When a Li_{Pd} center in tetragonal Ti2Pd2Ni2InAl (No. 115) (1/8 substitution) is calculated with r²SCAN+rVV10, the D(E) averaged from about 0.4 eV below to about 0.4 eV above EF is 0.693 states/eV per atom.

We ran r²SCAN on HgPo (Fm-3m) and found that its D(E) averaged from about 0.4 eV below to about 0.4 eV above EF is 0.552 states/eV per atom.

When monoclinic Sc4IrCu2In (No. 12) is calculated with vdW-DF2, the D(E) averaged from about 0.4 eV below to about 0.4 eV above EF is 0.698 states/eV per atom.

When TaMoSe3Te (Cm) is calculated with MS-B86bl, the D(E) averaged from about 0.4 eV below to about 0.4 eV above EF is 0.354 states/eV per atom.

When a Ti_{W} center (site 3 of 5) in tetragonal W5GeSi9 (No. 107) (20% Ti-doped) is calculated with HSEsol, the D(E) averaged from about 0.4 eV below to about 0.4 eV above EF is 0.158 states/eV per atom.

We ran HSE on Rh substituting for Co in Mg2Co3Ga (R-3m) (1 in 12) and found that its D(E) averaged from about 0.4 eV below to about 0.4 eV above EF is 0.284 states/eV per atom, its spin polarisation near the Fermi level is -4.88 %, its total spin magnetic moment of the cell is 19.2 μB and its maximum local spin moment is 1.925 μB.

When Sr3Mg4La (P4/mmm) is calculated with vdW-DF-cx, the D(E) averaged from about 0.4 eV below to about 0.4 eV above EF is 0.922 states/eV per atom.

When a Mg_{Ti} center in tetragonal Ti2PdAl8 (No. 123) (1/8 substitution) is calculated with HSE, the D(E) averaged from about 0.4 eV below to about 0.4 eV above EF is 0.349 states/eV per atom.

When a neutral Cu-on-Ru antisite in RuCuAl6 (P2/m) (32-atom cell) is calculated with HSE, the D(E) averaged from about 0.4 eV below to about 0.4 eV above EF is 0.306 states/eV per atom.

When a Pb_{Al} center (next to 6 Al, 4 Co and 4 Ni) in tetragonal RuCoNiAl3 (No. 99) (1/12 substitution) is calculated with GGA-PBEsol, the D(E) averaged from about 0.4 eV below to about 0.4 eV above EF is 0.479 states/eV per atom, the spin polarisation near the Fermi level is 1.35 %, the total spin magnetic moment of the cell is 0.616 μB and the maximum local spin moment is 0.203 μB.

We ran HSE on Cu3Au-type MnPt3 and found that its D(E) averaged from about 0.4 eV below to about 0.4 eV above EF is 0.500 states/eV per atom, its spin polarisation near the Fermi level is 14.63 % and its maximum local spin moment is 4.299 μB. Experimentally, MnPt3 (Pm-3m) has an ordered moment of 3.6 μB (Cu3Au type, for Mn, 77 K, neutron diffraction and magnetization).

We ran rev-vdW-DF2 on cubic La6In2NF (No. 225) and found that its D(E) averaged from about 0.4 eV below to about 0.4 eV above EF is 0.642 states/eV per atom.

We ran r²SCAN on a neutral Ni_{Ru} center in orthorhombic Ru2Co3NiAl6 (No. 47) (supercell size: 24 atoms) and found that its D(E) averaged from about 0.4 eV below to about 0.4 eV above EF is 0.385 states/eV per atom.

When a F_{B} center in hexagonal MnB2 (No. 191) (1/16 substitution) is calculated with MGGAC, the D(E) averaged from about 0.4 eV below to about 0.4 eV above EF is 0.217 states/eV per atom, the spin polarisation near the Fermi level is 5.20 %, the total spin magnetic moment of the cell is 1.877 μB and the maximum local spin moment is 3.196 μB.

When monoclinic Fe6Ga2Al (No. 12) is calculated with r²SCAN, the D(E) averaged from about 0.4 eV below to about 0.4 eV above EF is 0.392 states/eV per atom, the spin polarisation near the Fermi level is -31.48 % and the maximum local spin moment is 2.719 μB.

When tetragonal BaPt2P (No. 141) is calculated with SG4, the D(E) averaged from about 0.4 eV below to about 0.4 eV above EF is 0.383 states/eV per atom.

When a Pt_{Ir} center in trigonal IrGe4 (No. 152) (1/6 substitution) is calculated with GGA-PBEsol, the D(E) averaged from about 0.4 eV below to about 0.4 eV above EF is 0.239 states/eV per atom.

When a Re_{Mn} center in tetragonal LaYMn4Si4 (No. 123) (1/12 substitution) is calculated with HSE, the D(E) averaged from about 0.4 eV below to about 0.4 eV above EF is 0.286 states/eV per atom, the spin polarisation near the Fermi level is -14.93 %, the total spin magnetic moment of the cell is 43.69 μB and the maximum local spin moment is 4.164 μB.

We ran SG4 on tetragonal Hf5Si4 (No. 92) and found that its D(E) averaged from about 0.4 eV below to about 0.4 eV above EF is 0.508 states/eV per atom.

When a Br_{N} center in hexagonal Ti2InN (No. 194) (1/8 substitution) is calculated with SG4, the D(E) averaged from about 0.4 eV below to about 0.4 eV above EF is 0.586 states/eV per atom.

When a Sn_{In} center in cubic PdNi4In (No. 216) (1/4 substitution) is calculated with r²SCAN+rVV10, the D(E) averaged from about 0.4 eV below to about 0.4 eV above EF is 1.021 states/eV per atom.

When tetragonal WGe2 (No. 139) is calculated with r²SCAN+SOC, the D(E) averaged from about 0.4 eV below to about 0.4 eV above EF is 0.228 states/eV per atom.

When a neutral Co_{Ru} center in tetragonal Ti3MoRuCo (No. 99) (supercell size: 24 atoms) is calculated with HSE, the D(E) averaged from about 0.4 eV below to about 0.4 eV above EF is 0.532 states/eV per atom.

We ran LDA on trigonal BaInTeO6 (No. 149) and found that its D(E) averaged from about 0.4 eV below to about 0.4 eV above EF is 0.736 states/eV per atom.